Calculated properties

compound; case; theory; remark; result
low-cristobalite SiO2(101) carrying 4.9 single silanol (≡Si–OH) sites per nm²; "etch step (*O)SiCl3 + Cl2(g) → *OCl + SiCl4(g) (Cl2 breaking the last Si-O back bond; once the site has reacted with 2 HCl), in-plane cell area of 1.63 nm²"; HSE06-D3(BJ)//r2SCAN+rVV10 with a CCSD(T) cluster correction; not checked against measurements; "E_ads of the reactant (negative if bound) -0.28 eV; net energy change from isolated reactants to isolated products 1.63 eV; reaction energy from separated reactants to adsorbed products 1.26 eV; E_des of the gaseous product 0.38 eV"
hydrogen-passivated Si(100)-2×1 surface with one hydrogen atom on each dimer atom; "etch step H2O2(g) → H2O (near the surface, with no covalent bond to it) + O (on the site's neighbour Si and a further Si), with the surface's Si-Si parted (the first reaction of H2O2 near the C-Si back bond of (*Si)2(*SiH)CH; C in place of the reacting Si atom), in-plane cell area of 1.18 nm²"; HSE06-D3(BJ)//r2SCAN+rVV10 with a ωB97M-V cluster correction; not checked against measurements; "E_ads of the reactant (negative if bound) -0.36 eV; ΔE (separated reactants → product) -5.76 eV"
hydrogen-terminated germanium (110) with one Ge-H bond per top-layer atom; etch step Cl2(g) → Cl (on a further Ge) + Cl (on the site's own Ge), with the surface's Ge-Ge and Ge-Ge parted, and Ge-H formed (the first reaction of Cl2 near the Ge-Ge chain bond of (*Ge)(*GeH)2GeH), in-plane cell area of 1.36 nm²; HSE06-D3(BJ)//r2SCAN+rVV10; not checked against measurements; "E_ads of the reactant (negative if bound) -0.20 eV; ΔE (separated reactants → product) -1.09 eV"
α-Al2O3(0001) bearing 15.3 bridging OH per nm² (hydroxylated); reaction O-H* + SnCl4 → O-SnCl3* + HCl (first ligand exchange), simulation cell of area 1.37 nm²; RPBE//r2SCAN+rVV10; not checked against measurements; "E_ads before reaction (negative = bound) 0.49 eV; net energy change from isolated reactants to isolated products 0.59 eV; reaction energy from separated reactants to separated products at the most favorable site found 0.13 eV; reaction energy from isolated reactants to adsorbed products (before desorption) 0.63 eV; energy required to desorb the gaseous product -0.04 eV"
amorphous Si3N4 with 4.3 NH2 and 4.3 NH per nm²; etch step (*N)3Si(NH2) + HF(g) → (*N)2SiF(NH2) + *NH (HF breaking the Si-N back bond), at the Si that starts bonded to N at 1.73, N at 1.73, N at 1.79 and N at 1.79 Å, whose 1.79 Å bond breaks, 1.16 nm² cell; r2SCAN+rVV10; "not checked against measurements; one patch of a glass that a learned potential made; one site of one small amorphous model; the surface is metastable, as it has a lower form"; E_ads of the reactant (negative if bound) -1.01 eV
Si0.5Ge0.5(100)-(2×1) with its dimer atoms each bearing one F; "etch step F2(g) → 2 F (together on a further Si), with the surface's Ge-Si and Si-F parted, and Ge-F formed (the first reaction of F2 near the Ge-Si back bond of (*Si)GeF3; once the site has reacted with 2 F2), near the site: one Si atom starts bonded to Si at 2.35, Si at 2.37, Si at 2.37, Ge at 2.38 Å, 1.22 nm² cell"; r2SCAN+rVV10; "not checked against measurements; one random arrangement of the alloy"; "reactant adsorption energy before reaction (negative means binding) -0.18 eV; ΔE_rxn (separated reactants → product) -6.96 eV"
Pt(111) with O occupying fcc threefold hollows at quarter-monolayer coverage (2×2); "etch step *Pt + *OH + HBr(g) → *Pt-Br + H2O(g) (HBr turning OH into H2O; once the site has reacted with 1 HBr), cell area 1.07 nm²"; RPBE//r2SCAN+rVV10; "not checked against measurements; its electronic state is in doubt"; "reactant adsorption energy before reaction (negative means binding) 0.14 eV; energy of reaction between the separated reactants and the separated products -1.35 eV; reaction energy from the separated reactants to the adsorbed products, before desorption -1.33 eV; energy change on desorption of the gaseous product -0.02 eV"
GaN(0001) with H background coverage around the reaction site; "reaction GeH4(g) + NH2* → NH(GeH3)* + H2(g) (exchange with a surface group; the two bonds swap partners) at a surface Ga atom, H on 3 of every 4 surface atoms, including a neighbouring Ga, 1.05 nm² slab cell"; ωB97M-V//r2SCAN+rVV10; "not checked against measurements; the surface rearranged as it relaxed"; "reactant adsorption energy (negative if bound) -0.63 eV; E(separated products) − E(separated reactants) -0.01 eV; reaction energy from separated reactants to adsorbed products, before desorption -0.27 eV; ΔE_des of the gaseous product 0.27 eV"
clean (001) facet of m-WO3; etch step CHF3(g) → CHF2 (on 1 O) + F (on 1 W) (CHF3 breaking its C-F bond), cell area 1.08 nm²; rev-vdW-DF2//r2SCAN+rVV10; not checked against measurements; "reactant adsorption energy before reaction (negative means binding) -0.38 eV; ΔE_rxn (separated reactants → product) -0.34 eV; reaction energy of the same dissociation from separated reactants to the lowest-energy product found (bonding may differ from the equation) -0.46 eV"
clean (2×2)-reconstructed InAs(111)B surface; reaction Ga(CH3)3(g) → Ga(CH3)2* + CH3* (dissociative adsorption) at two atoms of one trimer (bare As and bare As), surface supercell of 1.92 nm²; RPBE//r2SCAN+rVV10; not checked against measurements; "reactant adsorption energy (negative if bound) 0.28 eV; energy of reaction from isolated reactants to product, at the best site identified 0.18 eV"
CaF2(111); ligand transfer F* + Sn(acac)2 → acac* + SnF(acac), which hands acac to a top Ca atom (originally bonded to 7 F), 1.52 nm² cell; r2SCAN+rVV10; not checked against measurements; "reactant adsorption energy before reaction (negative means binding) -1.14 eV; energy of reaction between the separated reactants and the separated products 0.27 eV; reaction energy from the separated reactants to the adsorbed products, before desorption -1.19 eV; energy change on desorption of the gaseous product 1.46 eV"
bare monoclinic ZrO2(001); etch step CH3Cl(g) → CH3 (on 1 O) + Cl (on 2 Zr) (CH3Cl breaking its C-Cl bond), 1.07 nm² cell; ωB97M-V//r2SCAN+rVV10; "not checked against measurements; the surface is metastable, as it has a lower form"; "reactant adsorption energy before reaction (negative means binding) -0.88 eV; ΔE_rxn (separated reactants → product) -2.08 eV"
hydroxylated monoclinic HfO2(-111), with 2.3 terminal OH and 2.3 bridging OH per nm²; reaction O-H* + VOCl3 → O-VOCl2* + HCl (first ligand exchange), 1.31 nm² cell; r2SCAN+rVV10; not checked against measurements; "reactant adsorption energy (negative if bound) -1.70 eV; E(separated products) − E(separated reactants) -1.08 eV; reaction energy at the most stable site found, from separated reactants to separated products -1.89 eV"